{"formula": "caesium hexachloroniobate(V)", "sg": "R3̄, rhombohedral", "case": "at 8 GPa", "xc": "GGA-PBEsol", "remark": "without LO-TO splitting", "highest Γ-point phonon frequency [1/cm]": 394}
{"formula": "Sc₃NiAl₅", "sg": "P6̄2m, hexagonal", "xc": "SevenNet-0 (machine-learned potential)", "elastic stiffness c44 [GPa]": 44.33, "νH": 0.330, "longitudinal wave speed cL in a polycrystal [km/s]": 6.368, "polycrystalline shear wave velocity [km/s]": 3.209, "Debye temperature from elastic wave velocities [K]": 411.2}
{"formula": "TiVTa₂O₈", "sg": "Imm2, orthorhombic", "xc": "GGA-PBEsol", "excess enthalpy over a mechanical mixture of I41md TiTaO₄ and I41md VTaO₄ [meV/atom]": -7.840, "νH": 0.305, "longitudinal wave speed cL in a polycrystal [km/s]": 6.993, "polycrystalline shear wave velocity [km/s]": 3.705, "Debye temperature from elastic wave velocities [K]": 554.3}
{"formula": "MgZnY4Sc2N2", "sg": "I4/mmm", "xc": "GGA-PBEsol", "polycrystalline shear wave velocity [km/s]": 3.611, "Debye temperature from elastic wave velocities [K]": 436.8}
{"formula": "Cu₂CdSnSTe₃", "sg": "Cm, monoclinic", "case": "at 2 GPa", "xc": "GGA-PBEsol", "softest optical mode frequency at q = 0 (negative if unstable) [1/cm]": 39.85}
{"formula": "Co₂WSi₃", "sg": "P4̄m2, tetragonal", "xc": "r²SCAN", "remark": "without LO-TO splitting", "highest Γ-point phonon frequency [1/cm]": 413}
{"formula": "LaYAuZn", "sg": "F4̄3m, cubic", "xc": "HSE", "elastic stiffness c44 [GPa]": 26.29, "νH": 0.333, "longitudinal wave speed cL in a polycrystal [km/s]": 3.494, "polycrystalline shear wave velocity [km/s]": 1.748, "Debye temperature from elastic wave velocities [K]": 199.1}
{"formula": "PtZn₂", "sg": "P3̄m1, trigonal", "xc": "vdW-DF3-opt1", "softest optical mode frequency at q = 0 (negative if unstable) [1/cm]": 83.30}
{"formula": "Pt₆CdAg₃", "sg": "Pm, monoclinic", "case": "+2.25% biaxial strain in the (010) plane", "xc": "HSE12s", "remark": "doubtful", "energy relative to the unstrained structure [meV/atom]": 15.74}
{"formula": "Sc3IrRh2Ga3", "sg": "P-62m", "xc": "PET-OMAD-S (machine-learned potential)", "elastic stiffness c44 [GPa]": 56.15, "νH": 0.363, "longitudinal wave speed cL in a polycrystal [km/s]": 4.545, "polycrystalline shear wave velocity [km/s]": 2.109, "Debye temperature from elastic wave velocities [K]": 279.8}
{"formula": "GaAs", "sg": "Cmc21", "experiment": "GaAs (F-43m): bulk modulus 74.8 GPa (single crystal, 300 K, from single-crystal elastic constants)", "xc": "r²SCAN", "bulk modulus B [GPa]": 72}
{"formula": "YIn₃Cu₄O₈", "sg": "R3̄m, rhombohedral", "xc": "GGA-PBEsol", "Debye temperature from elastic wave velocities [K]": 331.4}
{"formula": "NiCu4", "sg": "I4/m", "case": "+2.4% biaxial strain in the (001) plane", "xc": "r²SCAN+rVV10", "average volume per atom [Å3/atom]": 11.2}
{"formula": "Sn2SiC", "sg": "P3m1", "case": "+1% uniaxial strain along [0001]", "xc": "r²SCAN", "softest optical mode frequency at q = 0 (negative if unstable) [1/cm]": 62.16}
{"formula": "Hf2VS3Te3", "sg": "P3m1", "xc": "EV93", "magnetization M [Bohr magnetons per atom]": 0.14}
{"formula": "Ca₄PdZn", "sg": "P4/mmm, tetragonal", "xc": "PET-OMat-S (machine-learned potential)", "softest optical mode frequency at q = 0 (negative if unstable) [1/cm]": 44.97}